First-principles data

With r2SCAN + one-dimensional multiphonon theory with HSE06 coupling, we obtain for Li on Ga's site next to a vacancy of N in wurtzite GaN (P63mc) (net spin 1 μB at charge 0 and 0 μB at charge -1, in a metastable form at charge -1) (remark: one charge is never the lowest (negative U); from an extrapolated curve; near or past the s-wave limit, so it only shows fast capture; such values missed their lab check badly, and real capture can be far faster) a direct multiphonon capture cross-section at 300 K (hole capture at charge -1) of 7.6e-14 cm².